Calculated properties

HSE06 on r2SCAN geometries gives an O atom (bonded to 3 In and 1 Ga; 3.36 Å from the defect) at an O vacancy holding one H (charge +1; as H on metal; the missing O was bonded to 3 In and 1 Ga; nearest metals Ga at 1.9 Å, In at 2.5 Å, In at 2.5 Å, In at 2.6 Å and Ga at 3.3 Å) in amorphous InGaZnO4 of low density (5.53 g/cm³) (remark: such values missed their lab check; a learned potential made the glass) a C_Q(¹⁷O) of -2.22 MHz.